{"formula": "w-indium(III) nitride", "case": "(0001) plane strained biaxially by +2.25%", "xc": "DFT (LDA)", "strain energy per atom [meV per atom]": 12.28, "mean in-plane normal stress in the tension-positive convention [GPa]": 5.555}